Task: estimate the LAK with a full core hole on r2SCAN geometries result for an O atom (neighbours Ga at 1.93 Å (which has 4 O), Zn at 1.96 Å (3 O), In at 2.13 Å (5 O), In at 2.48 Å (5 O); 2.03 Å from the defect) at an O vacancy (charge +2; the missing O was bonded to 2 In and 1 Zn; nearest metals In at 1.9 Å, In at 2.3 Å, Zn at 2.4 Å, Ga at 3.4 Å and Ga at 3.5 Å) in InGaZnO4 in the amorphous phase (1 eV broadening, energy scale calibrated to ZnO's measured peak) (remark: not checked against measurements; a learned potential made the glass; includes a lasting rearrangement of the glass).
Answer: oxygen K-edge photoabsorption cross section at peak 1 of 2 0.99 Mb and O K-edge absorption cross section at the 2nd of 2 peaks 0.78 Mb

Task: estimate the transition-state theory on rev-vdW-DF2//r2SCAN+rVV10 result for the etch step F2(g) → F (on a further Si) + F (on its neighbour Ge and a further Si), with the surface's Ge-Si parted (the first reaction of F2 near the Ge-Ge back bond of (*Ge)GeF3; once the site has reacted with 2 F2) on Si0.5Ge0.5(100)-(2×1), with one F on each dimer atom (1.22 nm² cell) (remark: r2SCAN+rVV10 missed its lab check on barriers; another bond may react more easily; one random arrangement of the alloy; the saddle may be that of another motion).
Answer: log10(rate/s⁻¹) per free site, from the gas at 1 Torr and 25 °C 3.5, log10(rate/s⁻¹) per free site, from the gas at 1 Torr and 250 °C 3.4 and log10(rate/s⁻¹) per free site, from the gas at 1 Torr and 600 °C 3.5